Calculated properties

[DFT-LDA] oxygen-deficient brookite TiO2 with 1 O vacancy and 1 Ti-site Pb per 16 f.u., lowest-energy configuration found, zero stress (remark: the same calculation in r2SCAN+rVV10 missed its lab check; the rutile cell is partly reconstructed; the rutile cell can't hold a distortion that may lower it; the brookite cell is partly reconstructed; these methods wrongly put other TiO2 phases below rutile; the brookite cell's phonons weren't tested): energy relative to the rutile phase = -57.0 meV per formula unit
[DFT-LDA] oxygen-deficient brookite TiO2 with 1 O vacancy and 1 Ti-site Sr per 16 f.u., lowest-energy configuration found, zero stress (remark: the same calculation in r2SCAN+rVV10 missed its lab check; the rutile cell is partly reconstructed; the rutile cell can't hold a distortion that may lower it; the brookite cell is partly reconstructed; these methods wrongly put other TiO2 phases below rutile; the brookite cell's phonons weren't tested): energy relative to the rutile phase = -60.2 meV per formula unit
[r2SCAN+rVV10] α-PbO2-type TiO2 with 2 Gd for Ti and 1 O vacancy in 16 formula units, lowest arrangement found, stress-free (remark: this method missed its lab check; the rutile cell is partly reconstructed; the rutile cell can't hold a distortion that may lower it; the α-PbO2-type cell is partly reconstructed; these methods wrongly put other TiO2 phases below rutile; the α-PbO2-type cell's phonons weren't tested): energy relative to the rutile phase = -80.8 meV per formula unit
[r2SCAN+rVV10] brookite TiO2 with 2 Sr for Ti and 2 O vacancies in 8 formula units, lowest-energy configuration found, zero stress (remark: this method missed its lab check; the rutile cell is probably only metastable; the rutile cell is partly reconstructed; functionals give different forms of the rutile cell; the brookite cell is probably only metastable; the brookite cell is partly reconstructed; these methods wrongly put other TiO2 phases below rutile; the brookite cell's phonons weren't tested): energy relative to the rutile phase = -93.1 meV per formula unit
[HSE06 on r2SCAN+rVV10 geometries] α-PbO2-type TiO2 with 6 Ge for Ti in 8 formula units, one quasi-random cell, stress-free (remark: the same calculation in r2SCAN+rVV10 missed its lab check; these methods wrongly put other TiO2 phases below rutile; the α-PbO2-type cell's phonons weren't tested): energy relative to the rutile phase = 47.4 meV per formula unit
[HSE06 on r2SCAN+rVV10 geometries] oxygen-deficient brookite TiO2 with 1 O vacancy and 2 Ti-site Ga per 16 f.u., lowest-energy configuration found, zero stress (remark: the same calculation in r2SCAN+rVV10 missed its lab check; these methods wrongly put other TiO2 phases below rutile; the brookite cell's phonons weren't tested): energy relative to the rutile phase = -31.0 meV per formula unit
[r2SCAN+rVV10] alpha-PbO2-type polymorph of TiO2 with 1 magnesium and 2 antimony co-substituted for titanium in every 8 formula units, lowest-energy configuration found, zero stress (remark: this method missed its lab check; these methods wrongly put other TiO2 phases below rutile; the α-PbO2-type cell's phonons weren't tested): energy relative to the rutile phase = -6.5 meV per formula unit
[HSE06 on r2SCAN+rVV10 geometries] α-PbO2 phase of TiO2 with 1 silicon in place of titanium per 8 formula units, under stress-free conditions (remark: the same calculation in r2SCAN+rVV10 missed its lab check; these methods wrongly put other TiO2 phases below rutile; the α-PbO2-type cell's phonons weren't tested): energy relative to the rutile phase = -5.0 meV per formula unit
[DFT-LDA] Sn-doped anatase TiO2 (4 Sn replacing Ti per 8 f.u.), single quasi-random supercell, zero stress (remark: the same calculation in r2SCAN+rVV10 missed its lab check; these methods wrongly put other TiO2 phases below rutile): energy relative to the rutile phase = 102.3 meV per formula unit
[r2SCAN+rVV10] α-PbO2-type TiO2 with 2 La for Ti and 1 Mo for Ti in 8 formula units, lowest arrangement found, stress-free (remark: this method missed its lab check; the rutile cell is partly reconstructed; the α-PbO2-type cell is partly reconstructed; these methods wrongly put other TiO2 phases below rutile; the α-PbO2-type cell's phonons weren't tested): energy relative to the rutile phase = -258.2 meV per formula unit
[GGA-PBEsol] Sn-substituted brookite TiO2 (1 Sn replacing Ti per 8 formula units), under stress-free conditions (remark: the same calculation in r2SCAN+rVV10 missed its lab check; these methods wrongly put other TiO2 phases below rutile; the brookite cell's phonons weren't tested): energy relative to the rutile phase = -20.7 meV per formula unit
[HSE06 on r2SCAN+rVV10 geometries] alpha-PbO2-type polymorph of TiO2 with 1 magnesium and 2 tantalum co-substituted for titanium in every 16 formula units, lowest-energy configuration found, zero stress (remark: the same calculation in r2SCAN+rVV10 missed its lab check; the rutile cell can't hold a distortion that may lower it; these methods wrongly put other TiO2 phases below rutile; the α-PbO2-type cell's phonons weren't tested): energy relative to the rutile phase = -7.6 meV per formula unit
[DFT-LDA] oxygen-deficient brookite TiO2 with 1 O vacancy and 2 Ti-site In per 8 f.u., lowest-energy configuration found, zero stress (remark: the same calculation in r2SCAN+rVV10 missed its lab check; these methods wrongly put other TiO2 phases below rutile; the brookite cell's phonons weren't tested): energy relative to the rutile phase = 40.0 meV per formula unit
[DFT-LDA] anatase TiO2 supercell of 8 formula units with 4 Sc and 4 Sb substituting for Ti, lowest-energy configuration found, zero stress (remark: the same calculation in r2SCAN+rVV10 missed its lab check; these methods wrongly put other TiO2 phases below rutile): energy relative to the rutile phase = 146.9 meV per formula unit
[r2SCAN+rVV10] anatase-phase TiO2 with 1 Ti replaced by In and 1 O replaced by F in a cell of 8 formula units, lowest-energy configuration found, zero stress (remark: this method missed its lab check; these methods wrongly put other TiO2 phases below rutile): energy relative to the rutile phase = 37.3 meV per formula unit
[DFT-LDA] anatase TiO2 supercell of 8 formula units with 1 In and 1 P substituting for Ti, lowest-energy configuration found, zero stress (remark: the same calculation in r2SCAN+rVV10 missed its lab check; these methods wrongly put other TiO2 phases below rutile): energy relative to the rutile phase = -44.5 meV per formula unit
[DFT-LDA] α-PbO2-type TiO2 co-doped with 1 Sr on Ti sites and 2 F on O sites in 16 formula units, lowest-energy configuration found, zero stress (remark: the same calculation in r2SCAN+rVV10 missed its lab check; the rutile cell can't hold a distortion that may lower it; the α-PbO2-type cell is partly reconstructed; these methods wrongly put other TiO2 phases below rutile; the α-PbO2-type cell's phonons weren't tested): energy relative to the rutile phase = -49.6 meV per formula unit
[r2SCAN+rVV10] α-PbO2 phase of TiO2 with 2 hafnium in place of titanium per 8 formula units, single quasi-random supercell, zero stress (remark: this method missed its lab check; these methods wrongly put other TiO2 phases below rutile; the α-PbO2-type cell's phonons weren't tested): energy relative to the rutile phase = -53.3 meV per formula unit
[HSE06 on r2SCAN+rVV10 geometries] α-PbO2 phase of TiO2 with 5 germanium in place of titanium per 8 formula units, single quasi-random supercell, zero stress (remark: the same calculation in r2SCAN+rVV10 missed its lab check; these methods wrongly put other TiO2 phases below rutile; the α-PbO2-type cell's phonons weren't tested): energy relative to the rutile phase = 36.6 meV per formula unit
[r2SCAN+rVV10] α-PbO2-type TiO2 co-doped with 2 Ga on Ti sites and 2 Cl on O sites in 8 formula units, lowest-energy configuration found, zero stress (remark: this method missed its lab check; the α-PbO2-type cell is partly reconstructed; these methods wrongly put other TiO2 phases below rutile; the α-PbO2-type cell's phonons weren't tested): energy relative to the rutile phase = 16.9 meV per formula unit
[HSE06 on r2SCAN+rVV10 geometries] α-PbO2-type polymorph of TiO2 with 2 substitutional Y (Ti site) and 1 O vacancy per 16 TiO2 units, lowest-energy configuration found, zero stress (remark: the same calculation in r2SCAN+rVV10 missed its lab check; the rutile cell is partly reconstructed; the rutile cell can't hold a distortion that may lower it; the α-PbO2-type cell is partly reconstructed; these methods wrongly put other TiO2 phases below rutile; the α-PbO2-type cell's phonons weren't tested): energy relative to the rutile phase = -28.8 meV per formula unit
[HSE06 on r2SCAN+rVV10 geometries] anatase-phase TiO2 with 2 La substituted for Ti and 2 H inserted interstitially in a cell of 8 formula units, lowest-energy configuration found, zero stress (remark: the same calculation in r2SCAN+rVV10 missed its lab check; the rutile cell is probably only metastable; the rutile cell is partly reconstructed; the anatase cell is partly reconstructed; these methods wrongly put other TiO2 phases below rutile): energy relative to the rutile phase = -165.0 meV per formula unit
[DFT-LDA] anatase TiO2 with 1 Ga for Ti and 1 P for Ti in 8 formula units, lowest arrangement found, stress-free (remark: the same calculation in r2SCAN+rVV10 missed its lab check; these methods wrongly put other TiO2 phases below rutile): energy relative to the rutile phase = 22.0 meV per formula unit
[HSE06 on r2SCAN+rVV10 geometries] oxygen-deficient brookite TiO2 with 1 O vacancy and 2 Ti-site Nd per 8 f.u., lowest-energy configuration found, zero stress (remark: the same calculation in r2SCAN+rVV10 missed its lab check; the rutile cell is partly reconstructed; the brookite cell is probably only metastable; the brookite cell is partly reconstructed; these methods wrongly put other TiO2 phases below rutile; the brookite cell's phonons weren't tested): energy relative to the rutile phase = -166.8 meV per formula unit
[GGA-PBEsol] α-PbO2 phase of TiO2 with 1 cerium in place of titanium per 8 formula units, under stress-free conditions (remark: the same calculation in r2SCAN+rVV10 missed its lab check; the α-PbO2-type cell is partly reconstructed; these methods wrongly put other TiO2 phases below rutile; the α-PbO2-type cell's phonons weren't tested): energy relative to the rutile phase = -56.3 meV per formula unit
[DFT-LDA] α-PbO2-type TiO2 co-doped with 1 La on Ti sites and 1 Cl on O sites in 8 formula units, lowest-energy configuration found, zero stress (remark: the same calculation in r2SCAN+rVV10 missed its lab check; the α-PbO2-type cell is partly reconstructed; these methods wrongly put other TiO2 phases below rutile; the α-PbO2-type cell's phonons weren't tested): energy relative to the rutile phase = -9.3 meV per formula unit
[DFT-LDA] Sn-doped anatase TiO2 (2 Sn replacing Ti per 8 f.u.), single quasi-random supercell, zero stress (remark: the same calculation in r2SCAN+rVV10 missed its lab check; these methods wrongly put other TiO2 phases below rutile): energy relative to the rutile phase = 15.7 meV per formula unit
[HSE06 on r2SCAN+rVV10 geometries] α-PbO2-type polymorph of TiO2 with 2 substitutional Al (Ti site) and 1 O vacancy per 16 TiO2 units, single quasi-random supercell, zero stress (remark: the same calculation in r2SCAN+rVV10 missed its lab check; these methods wrongly put other TiO2 phases below rutile; the α-PbO2-type cell's phonons weren't tested): energy relative to the rutile phase = 36.1 meV per formula unit
[HSE06 on r2SCAN+rVV10 geometries] α-PbO2-type TiO2 co-doped with 1 Er on Ti sites and 1 F on O sites in 8 formula units, lowest-energy configuration found, zero stress (remark: the same calculation in r2SCAN+rVV10 missed its lab check; these methods wrongly put other TiO2 phases below rutile; the α-PbO2-type cell's phonons weren't tested): energy relative to the rutile phase = -7.4 meV per formula unit
[DFT-LDA] α-PbO2-type polymorph of TiO2 with 1 substitutional Be (Ti site) and 1 O vacancy per 12 TiO2 units, lowest-energy configuration found, zero stress (remark: the same calculation in r2SCAN+rVV10 missed its lab check; these methods wrongly put other TiO2 phases below rutile; the α-PbO2-type cell's phonons weren't tested): energy relative to the rutile phase = -14.6 meV per formula unit
[HSE06 on r2SCAN+rVV10 geometries] Te-doped anatase TiO2 (4 Te replacing Ti per 8 f.u.), single quasi-random supercell, zero stress (remark: the same calculation in r2SCAN+rVV10 missed its lab check; functionals give different forms of the rutile cell; the anatase cell is partly reconstructed; functionals give different forms of the anatase cell; these methods wrongly put other TiO2 phases below rutile): energy relative to the rutile phase = -120.7 meV per formula unit
[HSE06 on r2SCAN+rVV10 geometries] brookite TiO2 with 2 Dy for Ti and 1 O vacancy in 8 formula units, lowest arrangement found, stress-free (remark: the same calculation in r2SCAN+rVV10 missed its lab check; the brookite cell is probably only metastable; the brookite cell is partly reconstructed; these methods wrongly put other TiO2 phases below rutile; the brookite cell's phonons weren't tested): energy relative to the rutile phase = -157.2 meV per formula unit